Simulation summary

Task: estimate the DFT-r2SCAN result for a neutral vacant magnesium site (site 1 of 2) in AgPd12Mg3 in P4/mmm (32 atoms/cell).
Answer: density of states within about 0.4 eV of the Fermi level 0.862 states/eV per atom

Q: What does DFT-HSE06 give for In4Ba3Ge2 in C2/m?
A: The density of states within about 0.4 eV of the Fermi level is 0.226 states/eV per atom.

Task: estimate the DFT-PBEsol result for F substituting for O in RbYbO2 in R-3m (1 in 14).
Answer: density of states within about 0.4 eV of the Fermi level 3.201 states/eV per atom

Task: estimate the SCAN+rVV10 result for Nb9SeS8 in R3m (well-separated dopants).
Answer: density of states within about 0.4 eV of the Fermi level 0.592 states/eV per atom